First-principles data

La2AgAuO4 (P-1), +2% uniaxial strain along [010], other dimensions held by HSE => computed lowest direct band-gap energy E_dir 3.068 eV, strain energy 2.487 meV/atom, uniaxial stress (tension positive) 2.370 GPa
SiGe (P-6m2), -0.75% biaxial strain in the (10-10) plane by evGW0@r²SCAN => computed lowest direct band-gap energy E_dir 1.396 eV
C6H5FN2 (P-1) by DFT-LDA => computed lowest direct band-gap energy E_dir 3.555 eV
Ge7Si (P-43m) by HSE => computed lowest direct band-gap energy E_dir 1.169 eV
Ba3As2S8 (P-3m1), -0.75% biaxial strain in the (0001) plane by HSE => computed lowest direct band-gap energy E_dir 2.270 eV, hole conductivity effective mass (directional harmonic mean) 0.723 m_0, median ħω of optical transitions 7.329 eV
In2PbZrO6 (R3), on the lattice of Sc2PbZrO6 by HSE => computed lowest direct band-gap energy E_dir 4.185 eV, median ħω of optical transitions 8.331 eV
C3HClTe3 (P21/c), at 6 GPa by DFT-LDA => computed lowest direct band-gap energy E_dir 0.832 eV
Sc2H2FBr3 (P3m1), +2.25% shear strain between [11-20] and [0001] by M06-SX => computed lowest direct band-gap energy E_dir 4.564 eV
MgZrSe2 (P63/mmc) by r²SCANh => computed lowest direct band-gap energy E_dir 1.471 eV
Ba2Ge2AsP3 (C2) by r²SCAN => computed lowest direct band-gap energy E_dir 1.037 eV
Kr (Fm-3m), at 2 GPa by M08-SO => computed lowest direct band-gap energy E_dir 10.55 eV [lab value: Kr (solid, Fm-3m) at ambient pressure: band gap = 11.6 eV (single crystal)]
InGeTe3 (P-31m), +0.5% biaxial strain in the (0001) plane by N12-SX => computed lowest direct band-gap energy E_dir 1.310 eV